Crystal  System  Functional  Remark  Result
gaseous GeI3  name: triiodogermyl radical  ωB97M-V//ωB97X-D3(BJ)  not checked against measurements  VIE 8.32 eV; adiabatic IP 7.65 eV; EA_ad 3.81 eV
gaseous Si(NEt2)(OMe)3  name: (diethylamino)trimethoxysilane  PBE0-D3(BJ)//ωB97X-D3(BJ)  not checked against measurements  VIE 8.04 eV; adiabatic IP 7.37 eV
gaseous SnOI2  name: diiodooxotin  CCSD(T)//ωB97X-D3(BJ)  not checked against measurements  VIE 9.59 eV; adiabatic IP 9.20 eV; EA_ad 2.88 eV
gaseous InCl2(OPh)  name: dichloro(phenoxo)indium  ωB97M-V//ωB97X-D3(BJ)  not checked against measurements  VIE 8.44 eV; adiabatic IP 7.89 eV; vertical first electron affinity 1.03 eV; EA_ad 2.50 eV; E(neutral) − E(anion) at the anion's equilibrium geometry 3.56 eV
gaseous HfCp(OH)2  name: (cyclopentadienyl)dihydroxohafnium  ωB97M-V//ωB97X-D3(BJ)  not checked against measurements  VIE 5.90 eV; adiabatic IP 5.81 eV; EA_ad 0.06 eV; E(neutral) − E(anion) at the anion's equilibrium geometry 0.61 eV
gaseous Zn(Me-amd)  name: (N,N'-dimethylacetamidinato)zinc  B2GP-PLYP-D3(BJ)//ωB97X-D3(BJ)  not checked against measurements  VIE 6.75 eV; adiabatic IP 6.50 eV; vertical first electron affinity 0.54 eV; adiabatic electron affinity (AEA) for forming the rearranged anion 1.33 eV; anion vertical detachment energy (after anion rearrangement) 2.39 eV
gaseous InClI2  name: chlorodiiodoindium  CCSD(T)//ωB97X-D3(BJ)  not checked against measurements  VIE 9.85 eV; adiabatic IP 9.57 eV; EA_ad 2.40 eV
gaseous LaI2(OH)  name: hydroxodiiodolanthanum  CCSD(T)//ωB97X-D3(BJ)  not checked against measurements  VIE 9.22 eV; adiabatic ionization potential with rearrangement of the cation 8.36 eV; EA_ad 1.34 eV